At the DD-PBE0 level, an interstitial O2 molecule in amorphous InGaZnO4 (cooled at 3 K/ps) (mean over sites beside voids) (remark: a learned potential made the glass; not checked against measurements, and a related check on crystals missed) shows a transition level below conduction band (0/-2) of 0.94 eV, a transition level below conduction band (0/-1) of 1.05 eV and a transition level below conduction band (-1/-2) of 0.83 eV.